Simulation summary

perovskite SrTiO3 with 4 Y for Sr and 4 Al for Ti in 8 formula units, one quasi-random cell, stress-free, space group P1, pseudocubic axes a ≤ b ≤ c, single domain at 0 K and fixed strain by LDA (remark: the same calculation in r2SCAN+rVV10 missed its lab check; the cell is polar, so this may be a frozen ferroelectric's response; omits the quantum motion that keeps real SrTiO3 non-polar) -> lowest principal static permittivity 37.3, middle principal static permittivity 38.2, highest principal static permittivity 43.2
gaseous Cu(nacnac)(PH3), name: (N,N'-dimethyl-2,4-pentanediiminato)(phosphine)copper by PBE0-D3(BJ)//ωB97X-D3(BJ) (remark: not checked against measurements) -> vertical ionization energy 6.32 eV, adiabatic ionization energy 6.22 eV
amorphous MoO₃ with an OH density of 4.1 nm⁻², as a model of native Mo oxide, tricarbonyl(cycloheptatriene)molybdenum adsorbed, 1.46 nm² supercell by r2SCAN+rVV10 (remark: not checked against measurements; an electron probably moves on adsorption; one patch of a glass that a learned potential made) -> molecular adsorption energy (negative if bound) -1.16 eV
clean Pt(111), reaction Hf(NMe2)4 → C8H23HfN4* + H* (by C-H scission; Hf(NMe2)4 = tetrakis(dimethylamido)hafnium) at a full inhibitor layer of (dimethylamino)trimethylsilane (bound by SiMe3(NMe2) → SiC5H14N* + ½ H2; 1.8 per nm²), less one molecule per cell,, A = 1.67 nm², P = 10 Pa by transition-state theory on r2SCAN+rVV10 (remark: not checked against measurements; assumes that the H is carried off; with estimated vibrations) -> log10 of the net rate per site in s⁻¹, ignoring competing reactions (150 °C) 3.6, log10 of the net rate per site in s⁻¹, ignoring competing reactions (250 °C) 4.1, log10 of the net rate per site in s⁻¹, ignoring competing reactions (350 °C) 4.0